First-principles data

Ca4GeN4 (P21/c), La on Ca's site, site 4e at 0.05 0.08 0.38, in the growth that favours it most
functional: r2SCAN with HSE06 band edges
formation energy (charge +1, Fermi level at VBM): -1.39 eV
formation energy (charge 0, Fermi level at VBM): 1.04 eV

CsCrP₂O₇ (P2₁/c, No. 14), (100) facet, top layer O, then O, from the bulk band edges
functional: r2SCAN+U
conduction band minimum below the vacuum level: 3.61 eV